Calculated properties

DFT (r2SCAN) predicts that Sc3WHf3N8 [R-3m, No. 166] has an average DOS within approximately ±0.4 eV of the Fermi level of 0.295 states/eV per atom.